Au on Si's site next to Sb on Si's site in diamond cubic Si (Fd-3m) (charge +1, spin 1/2, about Cs symmetry, nucleus: Si with 3 Si at 2.31 to 2.40 Å and 1 Au at 2.41 Å, 4.02 Å from the atom with the most spin, mean of 2 alike) was studied in r2SCAN on HSE06 geometries (remark: the ground state is unsure), where its integrated spin magnetization in the atom's Voronoi volume equals 0.055 electrons.
Si on Hf's site next to Ta on Hf's site in HfO2 (Pca21) (charge -2, spin 1/2, about C1 symmetry, nucleus: Ta with 7 O at 1.99 to 2.34 Å, part of the defect and with the most spin) was studied in PBEsol on HSE06 geometries (remark: the electron may be partly the host's own), where its integrated spin magnetization in the atom's Voronoi volume equals 0.612 electrons.
The O<sub>C</sub>-Ti<sub>Si</sub> complex in 4H-SiC (4H polytype, charge +1, spin 1/2, on the hexagonal site of C and the quasi-cubic site of Si, about Cs symmetry, nucleus: Si with 4 C at 1.83 to 1.91 Å, 3.11 Å from the atom with the most spin, mean of 2 alike) was studied in HSE06 hybrid DFT, where its integrated spin magnetization in the atom's Voronoi volume equals 0.007 electrons, its integrated s spin density inside the atomic PAW sphere equals 0.003 electrons and its p-orbital spin population in the atom's PAW sphere equals 0.003 electrons.
The Y<sub>Zr</sub>-V<sub>O</sub> complex in m-ZrO<sub>2</sub> (charge 0, spin 1/2, on the O site with 3 Zr at a mean 2.09 Å, about C1 symmetry, nucleus: Zr with 6 O at 2.05 to 2.27 Å, 3.49 Å from the atom with the most spin) was studied in HSE06 hybrid DFT, where its integrated spin magnetization in the atom's Voronoi volume equals 0.226 electrons, its integrated s spin density inside the atomic PAW sphere equals 0.018 electrons, its p-orbital spin population in the atom's PAW sphere equals 0.006 electrons, its N<sub>d</sub>↑ − N<sub>d</sub>↓ in the atom's PAW sphere equals 0.090 electrons and its f component of the site's PAW-sphere spin magnetisation equals 0.001 electrons.
The P<sub>Ge</sub>-V<sub>Ge</sub> complex in diamond-cubic Ge (at the measured lattice, charge -2, spin 1/2, about Cs symmetry, nucleus: Ge with 4 Ge at 2.46 to 2.51 Å, 4.43 Å from the atom with the most spin, mean of 2 alike) was studied in DD-PBE0 on HSE06 geometries (remark: probably depends on the cell's size; sensitive to the k-mesh), where its integrated spin magnetization in the atom's Voronoi volume equals 0.014 electrons.